Simulation summary

r2SCAN+rVV10 run on bare Ru(0001), reaction [C2H3N3]* + Ru(tmm)(CO)3 → [C2H3N3]Ru(tmm)(CO)2* + CO (Ru(tmm)(CO)3 = tricarbonyl(trimethylenemethane)ruthenium) at a full inhibitor layer of 1,2,4-triazole (bound by triazole → C2H3N3*; 3.8 per nm²), 1.57 nm² cell (remark: not checked against measurements; the separated products may be too high) finished: ΔEr for non-interacting reactants going to non-interacting products = 0.73 eV
optB88-vdW//rev-vdW-DF2 run on dissociation step *CCHCHCC → *CHCHCC + *C on the (110) facet of IrAl terminated by both Al and Ir (remark: not checked against measurements) finished: ΔrE for separately adsorbed species = 0.98 eV